Simulation summary

At the SevenNet-l3i5 (machine-learned potential) level, GeSi5C5Sn (Pmm2) shows a ΔHf of 0.1 eV per atom.
At the PBEsol level, lanthanum copper fluoride (LaCuF4) (No. 123) shows a ΔHf of -2.9 eV per atom.
According to r²SCAN+rVV10, NiNb2S4Se2 (No. 12) (remark: doubtful: it includes the strain energy of another functional's geometry) has a ΔHf of -1.0 eV per atom.
At the PBEsol level, BaCuGa2 intermetallic (No. 63) shows a ΔHf of -0.4 eV per atom.
According to MACE-MPA-0 (machine-learned potential), ScAu6Zn intermetallic (No. 8) has a ΔHf of -0.3 eV per atom.
At the rVV10 level, Sb2SSe2 (No. 160) shows a ΔHf of -0.3 eV per atom.
According to r²SCAN-L, W4BC (No. 13) (remark: doubtful: it includes the strain energy of another functional's geometry) has a ΔHf of -0.1 eV per atom.
According to r²SCAN+rVV10, Nb2Br7Cl (No. 8) has a ΔHf of -1.3 eV per atom.
According to HSE06, SrCuMnGe2 (C2) (remark: not the ground state; doubtful: it includes the strain energy of another functional's geometry) has a ΔHf of -0.3 eV per atom.
At the PET-MAD-S 1.6 (machine-learned potential) level, V3Al (Pm-3n) shows a ΔHf of -0.2 eV per atom.
In experiments on SnTe (Fm-3m), the formation enthalpy is -61.3 kJ/mol (298 K). According to PET-MAD-S 1.6 (machine-learned potential), tin telluride (SnTe) (No. 194) has a ΔHf of -0.2 eV per atom.
According to LDA, Zn3SSe2 (No. 156) (remark: doubtful: it includes the strain energy of another functional's geometry) has a ΔHf of -0.7 eV per atom.
At the rSCAN level, BeHg3Se2Te2 (No. 25) shows a ΔHf of -0.3 eV per atom.
At the LDA level, ScTaAu8 intermetallic (No. 83) (remark: doubtful: it includes the strain energy of another functional's geometry) shows a ΔHf of -0.3 eV per atom.
At the r2SCAN level, cesium barium iodide (CsBaI3) (No. 63) shows a ΔHf of -2.1 eV per atom.
At the SOGGA level, Y3FeIn5 intermetallic (No. 189) (remark: not the ground state) shows a ΔHf of -0.4 eV per atom.